DFT results

formula, case, method, result
gaseous Me2SO2⁺, "doublet, cation of: dimethyl sulfone", ωB97X-D3(BJ), r(C–H) 1.092 angstrom; r(S–C) 1.777 angstrom; shortest S–O bond distance 1.413 angstrom; longest S-O bond 1.553 angstrom
gaseous (SiMe2O)3, name: hexamethylcyclotrisiloxane, ωB97X-D3(BJ), r(C–H) 1.101 angstrom; r(Si–C) 1.856 angstrom; r(Si–O) 1.645 angstrom